Computed values

Compound; System; Method; Remark; Result
Ruddlesden–Popper (RP) compound Sr2TiO4; film orientation: (001), biaxial strain: -1%, SG: I4/mmm; r2SCAN+rVV10; not checked against measurements; "effective coordination number (ECN) of titanium 5.9; largest titanium shift from the ideal position 0.00 Å; largest oxygen shift from the ideal position 0.04 Å"
polar orthorhombic (Pca21) HfO2 with Ti on 12.5% of the cation sites; (111) film at -2% biaxial strain, one quasi-random Hf28Ti4O64 cell; r2SCAN+rVV10; -; "effective CN of Ti 6.4; average first-shell bond length of Ti 2.019 Å; effective CN of Hf 6.8; average first-shell bond length of Hf 2.113 Å; effective CN of O 3.4; average first-shell bond length of O 2.097 Å"